Computed values

- HfZrN2 in P-6m2, #187: r²SCAN volume 11.8 Å³/atom